{"formula": "GaAl₂As₃", "sg": "P6₃mc", "case": "(101̄0) surface, slab thickness = 10.4 Å", "xc": "PBEsol", "calculated bandgap energy [eV]": 1.16}
{"formula": "TaPt₂Al₅", "sg": "Fmmm", "xc": "PBEsol", "calculated bandgap energy [eV]": 0.00}
{"formula": "La₅GaSe₄", "sg": "I4/m", "case": "(100) surface, slab thickness = 19.2 Å", "xc": "HSE06", "calculated bandgap energy [eV]": 0.00}
{"formula": "Hf₂NbTe₆", "sg": "C2/m", "case": "nanosheet, 2 monolayers", "xc": "HSE06+D3(BJ)", "calculated bandgap energy [eV]": 0.00}
{"formula": "CaLa₅Au₆", "sg": "Immm", "xc": "HSE06", "calculated bandgap energy [eV]": 0.00}
{"formula": "Ta₂C", "sg": "P3̄1m", "case": "(101̄0) surface, slab thickness = 17.1 Å", "xc": "HSE06", "calculated bandgap energy [eV]": 0.00, "expt.": "bulk Ta2C (hexagonal L'3 type, P63/mmc): band gap = 0 eV (a metal, no gap)"}
{"formula": "Cs₂CeIBr₅", "sg": "Cm", "xc": "DD-r2SCANH", "calculated bandgap energy [eV]": 3.07}
{"formula": "Sc3Se", "sg": "Cmcm", "xc": "HISS+SOC", "calculated bandgap energy [eV]": 0.00}
{"formula": "Rh₂Co₃Ni", "sg": "C2/m", "xc": "PBEsol+DMFT", "calculated bandgap energy [eV]": 0.00}
{"formula": "TeSe₂", "sg": "R3̄m", "case": "nanosheet, 2 monolayers", "xc": "MGGAC", "calculated bandgap energy [eV]": 0.85}
{"formula": "Sc4AsPSb2", "sg": "P4/mmm", "xc": "rev-vdW-DF2", "calculated bandgap energy [eV]": 0.00}
{"formula": "CsCdTlCl₆", "sg": "P312", "case": "(112̄0) surface, slab thickness = 13.6 Å", "xc": "HSE06", "calculated bandgap energy [eV]": 3.41}
{"formula": "LaScAgGa", "case": "(110) film, about 13 Å thick", "xc": "HSE06", "calculated bandgap energy [eV]": 0.00}
{"formula": "NaFeP", "sg": "P4/nmm", "case": "(100) surface, slab thickness = 11.3 Å", "xc": "HSE06", "calculated bandgap energy [eV]": 0.00}
{"formula": "Mg₂Pd₂Ga₃", "case": "slab model of the (001) surface, film thickness ~12 Å, plane indexed on the ordered lattice, In replacing the outermost Ga atoms", "xc": "HSE12s", "calculated bandgap energy [eV]": 0.00}
{"formula": "ordered Rb₂Al₁.₅In₀.₅Ga", "sg": "Imm2", "xc": "vdW-DF-cx", "calculated bandgap energy [eV]": 0.15}